Calculated properties

According to r²SCAN, Zr in dilute solid solution in orthorhombic LaNi2Al3 (space group Cmcm) (remark: it replaces La) has a dissolution energy at saturation of 1.23 eV and a ΔV on adding the solute of -8.7 Å³ per solute atom.

At the r²SCAN level, dilute Mo-site vanadium in δ1-MoN shows a dissolution energy at saturation of -0.40 eV and a ΔV on adding the solute of -3.0 Å³ per solute atom.

According to r²SCAN+rVV10, Hf in dilute solid solution in rhombohedral TlEuS2 (space group R-3m) (remark: it replaces Eu) has a dissolution energy at saturation of -0.45 eV and a ΔV on adding the solute of -8.7 Å³ per solute atom.

According to r²SCAN, Te in dilute solid solution in tetragonal NbP (space group I41md) (remark: it replaces P) has a dissolution energy at saturation of 1.43 eV and a ΔV on adding the solute of 10.5 Å³ per solute atom.